First-principles data

We ran DFT (LDA) on FeF4 (Cmmm) (remark: not the ground state) and found that its magnetization M is 0.00 μB/atom.

We ran PET-OMAD-S (machine-learned potential) on Ga3CuY2 (Cm) and found that its lowest zone-centre optic mode frequency (negative when imaginary) is 60.05 cm⁻¹.

We ran DFT-r2SCAN on Al3GaP2Sb2 (R3m) and found that its formation energy from the elements is -0.37 eV atom⁻¹.

When NbHf3CN3 (Amm2) is calculated with HISS+SOC, the V/N is 11.4 A^3/atom.

We ran DFT-r2SCAN on MgLi2C2O6 (R-3m) and found that its computed E_gap is 3.97 eV.

When RhPt2 (Immm) is calculated with DFT-PBEsol (remark: without LO-TO splitting), the top zone-centre optical mode is 190 cm⁻¹.

When In3Al2GaSb6 (C2/m) is calculated with DFT-HSE06, the formation energy from the elements is 0.01 eV atom⁻¹.

We ran OFR2 on Mo2N (Pnnm) and found that its near-Fermi-level density of states (DOS, window half-width ≈ 0.2 eV) is 0.636 states/eV per atom.

When KNa2LaI6 (R3) (+0.5% biaxial strain in the (0001) plane) is calculated with DFT-HSE06, the computed direct gap Eg,dir is 4.635 eV.

We ran DFT-PBEsol on SbSO (I4/mmm) (+2% uniaxial strain along [110]) (remark: without LO-TO splitting) and found that its top zone-centre optical mode is 509 cm⁻¹.

When SnSe (P63mc) is calculated with r2SCAN+rVV10, the computed E_gap is 0.20 eV. Experimentally, SnSe (orthorhombic, Pnma) has a band gap of 0.9 eV.

When Pb3Au6Nb2Ta (Cmmm) (on the lattice of TaNb2Au6Ga3) is calculated with DFT (LDA), the computed E_gap is 0.00 eV.